| compound | space group | system | theory | result |
|---|---|---|---|---|
| 4H-carborundum | - | magnesium–phosphorus complex (MgSi–PC) | HSE | transition level above valence band (+2/+1) 0.07 eV; transition level below conduction band (+2/+1) 3.07 eV; transition level above valence band (+1/0) 0.44 eV; transition level below conduction band (+1/0) 2.70 eV; transition level above valence band (0/-1) 0.86 eV; transition level below conduction band (0/-1) 2.28 eV |
| BaC2 (barium dicarbide) | C2/c, #15 | (10-1)-oriented surface, outermost layer C, subsurface Ba, from the bulk band edges | r²SCAN | ionization potential 4.67 eV |